When Li substituting for Ti in amorphous Ru50Ti50 (average over sites) is calculated with r²SCAN (remark: a learned potential made the glass), the Bader charge of Li is 0.82 e, the Bader volume of Li is 2.9 Å³, the magnetic moment of Li is 0 μB and the distance from Li to its nearest atom is 2.45 Å.